DFT results

HSE06 (partly with r²SCAN force constants) + T-matrix and Boltzmann transport predicts that Ce on In's site in ZnInGaO4 (R3m) (ordered model, charge +1, no free-carrier scattering, 1e20 defects/cm³) (remark: the same calculation in r2SCAN missed its lab check on dopants that give free carriers; the defect's scattering is probably a little low; the real, disordered material conducts heat much less well) has an average phonon-defect scattering rate at 0.5 THz of 0.0099 ns⁻¹, an average phonon-defect scattering rate at 1 THz of 0.15 ns⁻¹, an average phonon-defect scattering rate at 1.5 THz of 0.87 ns⁻¹, an average phonon-defect scattering rate at 2 THz of 4.5 ns⁻¹, an average phonon-defect scattering rate at 3 THz of 44 ns⁻¹ and an average phonon-defect scattering rate at 4 THz of 51 ns⁻¹.